Computed values

exchange reaction ZrCl4(g) + Al(C2H5)3(g) → Zr(C2H5)Cl3(g) + Al(C2H5)2Cl(g) / collision-limit rate theory on CCSD(T)//ωB97X-D3(BJ) (remark: not checked against measurements; no saddle was found, and the real rate may be far lower) / log10 of an upper limit on the rate constant (cm³ molecule⁻¹ s⁻¹) at 100 °C in the high-pressure limit: -9.7 / log10 of an upper limit on the rate constant (cm³ molecule⁻¹ s⁻¹) at 200 °C in the high-pressure limit: -9.6 / log10 of an upper limit on the rate constant (cm³ molecule⁻¹ s⁻¹) at 300 °C in the high-pressure limit: -9.5 / log10 of an upper limit on the rate constant (cm³ molecule⁻¹ s⁻¹) at 400 °C in the high-pressure limit: -9.5
exchange reaction YCl3(g) + AlH3(g) → YHCl2(g) + AlH2Cl(g) / collision-limit rate theory on r2SCAN-D4//ωB97X-D3(BJ) (remark: not checked against measurements; no saddle was found, and the real rate may be far lower; the pair may be trapped as a complex) / log10 of an upper limit on the rate constant (cm³ molecule⁻¹ s⁻¹) at 100 °C in the high-pressure limit: -17.8 / log10 of an upper limit on the rate constant (cm³ molecule⁻¹ s⁻¹) at 200 °C in the high-pressure limit: -15.7 / log10 of an upper limit on the rate constant (cm³ molecule⁻¹ s⁻¹) at 300 °C in the high-pressure limit: -14.2 / log10 of an upper limit on the rate constant (cm³ molecule⁻¹ s⁻¹) at 400 °C in the high-pressure limit: -13.2
the gas-phase ligand exchange TiF4 + Al(N(CH3)2)3 → Ti(N(CH3)2)F3 + Al(N(CH3)2)2F / collision theory for hard spheres 5 Å across (remark: not checked against measurements; no saddle was found, and the real rate may be far lower; the pair may be trapped as a complex) / log10 of an upper limit on the rate constant (cm³ molecule⁻¹ s⁻¹) at 100 °C in the high-pressure limit: -9.6 / log10 of an upper limit on the rate constant (cm³ molecule⁻¹ s⁻¹) at 200 °C in the high-pressure limit: -9.5 / log10 of an upper limit on the rate constant (cm³ molecule⁻¹ s⁻¹) at 300 °C in the high-pressure limit: -9.5 / log10 of an upper limit on the rate constant (cm³ molecule⁻¹ s⁻¹) at 400 °C in the high-pressure limit: -9.4
vapor-phase oxidative addition (OA) step Rh(CH2CHCH2)(CO) + HCl → RhH(CH2CHCH2)Cl(CO) / collision theory for hard spheres 5 Å across (remark: not checked against measurements; no saddle was found, and the real rate may be far lower; may be far slower at low pressure) / log10 of an upper limit on the rate constant (cm³ molecule⁻¹ s⁻¹) at 100 °C in the high-pressure limit: -9.4 / log10 of an upper limit on the rate constant (cm³ molecule⁻¹ s⁻¹) at 200 °C in the high-pressure limit: -9.3 / log10 of an upper limit on the rate constant (cm³ molecule⁻¹ s⁻¹) at 300 °C in the high-pressure limit: -9.3 / log10 of an upper limit on the rate constant (cm³ molecule⁻¹ s⁻¹) at 400 °C in the high-pressure limit: -9.3
gas-phase conversion of ZnCl2 to Zn(CH3O)Cl via protonolysis by CH3OH with release of HCl / collision-limit rate theory on PW6B95-D3(BJ)//ωB97X-D3(BJ) (remark: the same calculation in ωB97M-V missed its lab check on rates; no saddle was found, and the real rate may be far lower) / log10 of an upper limit on the rate constant (cm³ molecule⁻¹ s⁻¹) at 100 °C in the high-pressure limit: -22.6 / log10 of an upper limit on the rate constant (cm³ molecule⁻¹ s⁻¹) at 200 °C in the high-pressure limit: -19.7 / log10 of an upper limit on the rate constant (cm³ molecule⁻¹ s⁻¹) at 300 °C in the high-pressure limit: -17.8 / log10 of an upper limit on the rate constant (cm³ molecule⁻¹ s⁻¹) at 400 °C in the high-pressure limit: -16.5
gas-phase ligand exchange Sc(N(CH3)2)3 + AlH3 → ScH(N(CH3)2)2 + AlH2(N(CH3)2) / collision-limit rate theory on PW6B95-D3(BJ)//ωB97X-D3(BJ) (remark: not checked against measurements; no saddle was found, and the real rate may be far lower; the pair may be trapped as a complex) / log10 of an upper limit on the rate constant (cm³ molecule⁻¹ s⁻¹) at 100 °C in the high-pressure limit: -9.4 / log10 of an upper limit on the rate constant (cm³ molecule⁻¹ s⁻¹) at 200 °C in the high-pressure limit: -9.4 / log10 of an upper limit on the rate constant (cm³ molecule⁻¹ s⁻¹) at 300 °C in the high-pressure limit: -9.3 / log10 of an upper limit on the rate constant (cm³ molecule⁻¹ s⁻¹) at 400 °C in the high-pressure limit: -9.3
gas-phase conversion of ScCl3 to ScCl2I via protonolysis by HI with release of HCl / collision-limit rate theory on PBE0-D3(BJ)//ωB97X-D3(BJ) (remark: the same calculation in ωB97M-V missed its lab check on rates; no saddle was found, and the real rate may be far lower) / log10 of an upper limit on the rate constant (cm³ molecule⁻¹ s⁻¹) at 100 °C in the high-pressure limit: -10.4 / log10 of an upper limit on the rate constant (cm³ molecule⁻¹ s⁻¹) at 200 °C in the high-pressure limit: -10.1 / log10 of an upper limit on the rate constant (cm³ molecule⁻¹ s⁻¹) at 300 °C in the high-pressure limit: -10.0 / log10 of an upper limit on the rate constant (cm³ molecule⁻¹ s⁻¹) at 400 °C in the high-pressure limit: -9.9
exchange reaction HfI4(g) + AlH3(g) → HfHI3(g) + AlH2I(g) / collision-limit rate theory on ωB97M-V//ωB97X-D3(BJ) (remark: not checked against measurements; no saddle was found, and the real rate may be far lower) / log10 of an upper limit on the rate constant (cm³ molecule⁻¹ s⁻¹) at 100 °C in the high-pressure limit: -12.4 / log10 of an upper limit on the rate constant (cm³ molecule⁻¹ s⁻¹) at 200 °C in the high-pressure limit: -11.3 / log10 of an upper limit on the rate constant (cm³ molecule⁻¹ s⁻¹) at 300 °C in the high-pressure limit: -10.5 / log10 of an upper limit on the rate constant (cm³ molecule⁻¹ s⁻¹) at 400 °C in the high-pressure limit: -10.0
exchange reaction ScBr3(g) + Zn(C2H5)2(g) → Sc(C2H5)Br2(g) + Zn(C2H5)Br(g) / collision-limit rate theory on PBE0-D3(BJ)//ωB97X-D3(BJ) (remark: not checked against measurements; no saddle was found, and the real rate may be far lower) / log10 of an upper limit on the rate constant (cm³ molecule⁻¹ s⁻¹) at 100 °C in the high-pressure limit: -11.4 / log10 of an upper limit on the rate constant (cm³ molecule⁻¹ s⁻¹) at 200 °C in the high-pressure limit: -10.8 / log10 of an upper limit on the rate constant (cm³ molecule⁻¹ s⁻¹) at 300 °C in the high-pressure limit: -10.5 / log10 of an upper limit on the rate constant (cm³ molecule⁻¹ s⁻¹) at 400 °C in the high-pressure limit: -10.3
the gas-phase insertion HfCl4 + SiCl2 → Hf(SiCl3)Cl3 / collision-limit rate theory on r2SCAN-D4//ωB97X-D3(BJ) (remark: the same calculation in ωB97M-V missed its lab check on rates; no saddle was found, and the real rate may be far lower; may be far slower at low pressure; the bond is only partly broken in the product) / log10 of an upper limit on the rate constant (cm³ molecule⁻¹ s⁻¹) at 100 °C in the high-pressure limit: -9.6 / log10 of an upper limit on the rate constant (cm³ molecule⁻¹ s⁻¹) at 200 °C in the high-pressure limit: -9.7 / log10 of an upper limit on the rate constant (cm³ molecule⁻¹ s⁻¹) at 300 °C in the high-pressure limit: -10.1 / log10 of an upper limit on the rate constant (cm³ molecule⁻¹ s⁻¹) at 400 °C in the high-pressure limit: -10.6
gas-phase ligand exchange InCp + AlH3 → InH + AlH2Cp / collision-limit rate theory on r2SCAN-D4//ωB97X-D3(BJ) (remark: not checked against measurements; no saddle was found, and the real rate may be far lower; one step's saddle wasn't found in DFT) / log10 of an upper limit on the rate constant (cm³ molecule⁻¹ s⁻¹) at 100 °C in the high-pressure limit: -20.1 / log10 of an upper limit on the rate constant (cm³ molecule⁻¹ s⁻¹) at 200 °C in the high-pressure limit: -17.7 / log10 of an upper limit on the rate constant (cm³ molecule⁻¹ s⁻¹) at 300 °C in the high-pressure limit: -16.1 / log10 of an upper limit on the rate constant (cm³ molecule⁻¹ s⁻¹) at 400 °C in the high-pressure limit: -15.0
gas-phase insertion pathway from ScCl3 + SiF2 to Sc(SiClF2)Cl2 / collision-limit rate theory on CCSD(T)//ωB97X-D3(BJ) (remark: the same calculation in ωB97M-V missed its lab check on rates; no saddle was found, and the real rate may be far lower; one step's saddle wasn't found in DFT; may be far slower at low pressure; the bond is only partly broken in the product) / log10 of an upper limit on the rate constant (cm³ molecule⁻¹ s⁻¹) at 100 °C in the high-pressure limit: -9.5 / log10 of an upper limit on the rate constant (cm³ molecule⁻¹ s⁻¹) at 200 °C in the high-pressure limit: -9.4 / log10 of an upper limit on the rate constant (cm³ molecule⁻¹ s⁻¹) at 300 °C in the high-pressure limit: -9.4 / log10 of an upper limit on the rate constant (cm³ molecule⁻¹ s⁻¹) at 400 °C in the high-pressure limit: -9.4
gas-phase protolysis Rh(acac)(cod) + CH3OH → Rh(CH3O)(cod) + Hacac, Hacac: acetylacetone (enol), acac: acetylacetonate, cod: 1,5-cyclooctadiene / collision-limit rate theory on r2SCAN-D4//ωB97X-D3(BJ) (remark: the same calculation in ωB97M-V missed its lab check on rates; no saddle was found, and the real rate may be far lower) / log10 of an upper limit on the rate constant (cm³ molecule⁻¹ s⁻¹) at 100 °C in the high-pressure limit: -25.5 / log10 of an upper limit on the rate constant (cm³ molecule⁻¹ s⁻¹) at 200 °C in the high-pressure limit: -21.8 / log10 of an upper limit on the rate constant (cm³ molecule⁻¹ s⁻¹) at 300 °C in the high-pressure limit: -19.3 / log10 of an upper limit on the rate constant (cm³ molecule⁻¹ s⁻¹) at 400 °C in the high-pressure limit: -17.6
gas-phase abstraction Ir(MeCp)(chd) + OH → Ir(cyclo[CH2CHCHCHCHCH])(MeCp) + H2O, chd: 1,3-cyclohexadiene / collision theory for hard spheres 5 Å across (remark: not checked against measurements; no saddle was found, and the real rate may be far lower; one step's saddle wasn't found in DFT) / log10 of an upper limit on the rate constant (cm³ molecule⁻¹ s⁻¹) at 100 °C in the high-pressure limit: -9.3 / log10 of an upper limit on the rate constant (cm³ molecule⁻¹ s⁻¹) at 200 °C in the high-pressure limit: -9.2 / log10 of an upper limit on the rate constant (cm³ molecule⁻¹ s⁻¹) at 300 °C in the high-pressure limit: -9.2 / log10 of an upper limit on the rate constant (cm³ molecule⁻¹ s⁻¹) at 400 °C in the high-pressure limit: -9.1
gas-phase oxidative addition Ru(Me-amd)2(CO) + SiH4 → RuH(Me-amd)2(SiH3)(CO), Me-amd: N,N'-dimethylacetamidinate / collision theory for hard spheres 5 Å across (remark: not checked against measurements; no saddle was found, and the real rate may be far lower; may be far slower at low pressure) / log10 of an upper limit on the rate constant (cm³ molecule⁻¹ s⁻¹) at 100 °C in the high-pressure limit: -9.4 / log10 of an upper limit on the rate constant (cm³ molecule⁻¹ s⁻¹) at 200 °C in the high-pressure limit: -9.3 / log10 of an upper limit on the rate constant (cm³ molecule⁻¹ s⁻¹) at 300 °C in the high-pressure limit: -9.3 / log10 of an upper limit on the rate constant (cm³ molecule⁻¹ s⁻¹) at 400 °C in the high-pressure limit: -9.3
exchange reaction ZrF4(g) + AlH3(g) → ZrHF3(g) + AlH2F(g) / collision-limit rate theory on PBE0-D3(BJ)//ωB97X-D3(BJ) (remark: not checked against measurements; no saddle was found, and the real rate may be far lower; the pair may be trapped as a complex) / log10 of an upper limit on the rate constant (cm³ molecule⁻¹ s⁻¹) at 100 °C in the high-pressure limit: -13.1 / log10 of an upper limit on the rate constant (cm³ molecule⁻¹ s⁻¹) at 200 °C in the high-pressure limit: -12.0 / log10 of an upper limit on the rate constant (cm³ molecule⁻¹ s⁻¹) at 300 °C in the high-pressure limit: -11.3 / log10 of an upper limit on the rate constant (cm³ molecule⁻¹ s⁻¹) at 400 °C in the high-pressure limit: -10.8
the gas-phase ligand exchange NbF5 + Zn(C2H5)2 → Nb(C2H5)F4 + Zn(C2H5)F / collision-limit rate theory on ωB97M-V//ωB97X-D3(BJ) (remark: not checked against measurements; no saddle was found, and the real rate may be far lower) / log10 of an upper limit on the rate constant (cm³ molecule⁻¹ s⁻¹) at 100 °C in the high-pressure limit: -13.7 / log10 of an upper limit on the rate constant (cm³ molecule⁻¹ s⁻¹) at 200 °C in the high-pressure limit: -12.7 / log10 of an upper limit on the rate constant (cm³ molecule⁻¹ s⁻¹) at 300 °C in the high-pressure limit: -12.0 / log10 of an upper limit on the rate constant (cm³ molecule⁻¹ s⁻¹) at 400 °C in the high-pressure limit: -11.5
exchange reaction InCl3(g) + AlH3(g) → InHCl2(g) + AlH2Cl(g) / collision theory for hard spheres 5 Å across (remark: not checked against measurements; no saddle was found, and the real rate may be far lower; the pair may be trapped as a complex) / log10 of an upper limit on the rate constant (cm³ molecule⁻¹ s⁻¹) at 100 °C in the high-pressure limit: -9.4 / log10 of an upper limit on the rate constant (cm³ molecule⁻¹ s⁻¹) at 200 °C in the high-pressure limit: -9.3 / log10 of an upper limit on the rate constant (cm³ molecule⁻¹ s⁻¹) at 300 °C in the high-pressure limit: -9.3 / log10 of an upper limit on the rate constant (cm³ molecule⁻¹ s⁻¹) at 400 °C in the high-pressure limit: -9.2
gas-phase protolysis Pt(acac)2 + CH3OH → Pt(CH3O)(acac) + Hacac, Hacac: acetylacetone (enol), acac: acetylacetonate / collision-limit rate theory on PBE0-D3(BJ)//ωB97X-D3(BJ) (remark: the same calculation in ωB97M-V missed its lab check on rates; no saddle was found, and the real rate may be far lower) / log10 of an upper limit on the rate constant (cm³ molecule⁻¹ s⁻¹) at 100 °C in the high-pressure limit: -34.1 / log10 of an upper limit on the rate constant (cm³ molecule⁻¹ s⁻¹) at 200 °C in the high-pressure limit: -28.2 / log10 of an upper limit on the rate constant (cm³ molecule⁻¹ s⁻¹) at 300 °C in the high-pressure limit: -24.4 / log10 of an upper limit on the rate constant (cm³ molecule⁻¹ s⁻¹) at 400 °C in the high-pressure limit: -21.7
gas-phase insertion pathway from Al(CH3)3 + SiF2 to Al(SiF2CH3)(CH3)2 / collision theory for hard spheres 5 Å across (remark: not checked against measurements; no saddle was found, and the real rate may be far lower; one step's saddle wasn't found in DFT; may be far slower at low pressure) / log10 of an upper limit on the rate constant (cm³ molecule⁻¹ s⁻¹) at 100 °C in the high-pressure limit: -9.4 / log10 of an upper limit on the rate constant (cm³ molecule⁻¹ s⁻¹) at 200 °C in the high-pressure limit: -9.4 / log10 of an upper limit on the rate constant (cm³ molecule⁻¹ s⁻¹) at 300 °C in the high-pressure limit: -9.3 / log10 of an upper limit on the rate constant (cm³ molecule⁻¹ s⁻¹) at 400 °C in the high-pressure limit: -9.3
exchange reaction ScBr3(g) + Al(CH3)3(g) → Sc(CH3)Br2(g) + Al(CH3)2Br(g) / collision-limit rate theory on CCSD(T)//ωB97X-D3(BJ) (remark: not checked against measurements; no saddle was found, and the real rate may be far lower; the pair may be trapped as a complex) / log10 of an upper limit on the rate constant (cm³ molecule⁻¹ s⁻¹) at 100 °C in the high-pressure limit: -14.8 / log10 of an upper limit on the rate constant (cm³ molecule⁻¹ s⁻¹) at 200 °C in the high-pressure limit: -13.3 / log10 of an upper limit on the rate constant (cm³ molecule⁻¹ s⁻¹) at 300 °C in the high-pressure limit: -12.3 / log10 of an upper limit on the rate constant (cm³ molecule⁻¹ s⁻¹) at 400 °C in the high-pressure limit: -11.6
gas-phase oxidative addition Rh(MeCp) + SiH2Cl2 → RhH(SiHCl2)(MeCp) / collision theory for hard spheres 5 Å across (remark: not checked against measurements; no saddle was found, and the real rate may be far lower; needs a change of spin, so may be far slower; may be far slower at low pressure) / decadic logarithm of an upper limit on the high-pressure rate constant k_∞ (cm³ molecule⁻¹ s⁻¹) on the singlet potential energy surface at 100 °C: -9.6 / decadic logarithm of an upper limit on the high-pressure rate constant k_∞ (cm³ molecule⁻¹ s⁻¹) on the singlet potential energy surface at 200 °C: -9.5 / decadic logarithm of an upper limit on the high-pressure rate constant k_∞ (cm³ molecule⁻¹ s⁻¹) on the singlet potential energy surface at 300 °C: -9.5 / decadic logarithm of an upper limit on the high-pressure rate constant k_∞ (cm³ molecule⁻¹ s⁻¹) on the singlet potential energy surface at 400 °C: -9.4
the gas-phase abstraction MoH2Cp2 + Cl → MoHCp2 + HCl / collision theory for hard spheres 5 Å across (remark: not checked against measurements; no saddle was found, and the real rate may be far lower) / log10 of an upper limit on the rate constant (cm³ molecule⁻¹ s⁻¹) at 100 °C in the high-pressure limit: -9.4 / log10 of an upper limit on the rate constant (cm³ molecule⁻¹ s⁻¹) at 200 °C in the high-pressure limit: -9.3 / log10 of an upper limit on the rate constant (cm³ molecule⁻¹ s⁻¹) at 300 °C in the high-pressure limit: -9.3 / log10 of an upper limit on the rate constant (cm³ molecule⁻¹ s⁻¹) at 400 °C in the high-pressure limit: -9.3
exchange reaction AlCl3(g) + BH3(g) → AlHCl2(g) + BH2Cl(g) / collision-limit rate theory on CCSD(T)//ωB97X-D3(BJ) (remark: not checked against measurements; no saddle was found, and the real rate may be far lower) / log10 of an upper limit on the rate constant (cm³ molecule⁻¹ s⁻¹) at 100 °C in the high-pressure limit: -15.1 / log10 of an upper limit on the rate constant (cm³ molecule⁻¹ s⁻¹) at 200 °C in the high-pressure limit: -13.6 / log10 of an upper limit on the rate constant (cm³ molecule⁻¹ s⁻¹) at 300 °C in the high-pressure limit: -12.7 / log10 of an upper limit on the rate constant (cm³ molecule⁻¹ s⁻¹) at 400 °C in the high-pressure limit: -12.0